- HfSn₂PtSe₈ (P3m1, trigonal), Ga atom occupying a Sn lattice site (site 1 of 2), substitution level 1/6: SCAN+rVV10 (remark: doubtful: it includes the strain energy of another functional's geometry) ΔE_sub 0.54 eV
- Au₃NbTe₄ (P4̄3m, cubic), Cd atom occupying an Au lattice site, substitution level 1/12: B3LYP (remark: doubtful) calculated maximum gap around the Fermi energy 0.861 eV, calculated HOMO-LUMO gap 0.861 eV
- Ca₂CdAsBi (1 0 0) surface (Cmc2₁, orthorhombic), film thickness 4.5 Å: r2SCAN surface energy 0.66 J m-2
- BTeS (P1̄, triclinic): r2SCAN+D3(BJ) hole conductivity effective mass (directional harmonic mean) 0.307 m_0
- Zr3InC (Pm-3m): HSE06 incompressibility 144 GPa
- Sr₂FeAuO₆ (112̄0) surface (R3̄, rhombohedral), film thickness 8.4 Å: PBEsol (remark: not the ground state) net magnetic moment μ 0.30 Bohr magnetons per atom
- InGa₅P₃As₃ (Pmm2, orthorhombic), neutral vacant Ga site (next to 3 As and 1 P), 24-atom supercell, elemental reference states: LDA (remark: doubtful: it includes the strain energy of another functional's geometry) formation energy E_f 3.59 eV
- Fe₁₀Si (C2/m, monoclinic): MACE-MPA-0 (machine-learned potential) average volume per atom 11.7 Å3/atom
- FeCo3 (Pm-3m): PBEsol+DMFT calculated electronic band gap 0.00 eV
- Sc₃ZnAl₃Ge₂ (P31m, trigonal), neutral interstitial Sc, 27-atom simulation cell: PBEsol density of electronic states g(E) within roughly 0.4 eV on either side of the Fermi level 0.542 states/eV per atom
- Ca₃Lu₄O₉ (R3, rhombohedral): PBEsol calculated maximum gap around the Fermi energy 3.580 eV, calculated HOMO-LUMO gap 3.580 eV
- Sr₂GeS₄ (Fddd, orthorhombic): LMBJ electron effective mass m* 0.54 m_0
- B₅PAs₃Sb (112̄0) surface (R3m, rhombohedral), film thickness 6.8 Å: PBEsol surface energy 1.48 J m-2
- Zr₂V₃Pt (P6₃/mmc, hexagonal), neutral antisite Pt on the Zr sublattice, 36-atom supercell, elemental reference states: r2SCAN formation energy E_f 0.04 eV
- Ba₄SiGe (112̄0) surface (R3̄m, rhombohedral), film thickness 13.9 Å: PET-MAD-S 1.6 (machine-learned potential) surface energy 0.55 J m-2
- TlHfS₂F (0 1 0) surface (P2₁/m, monoclinic), film thickness 12.7 Å: r2SCAN surface energy 0.53 J m-2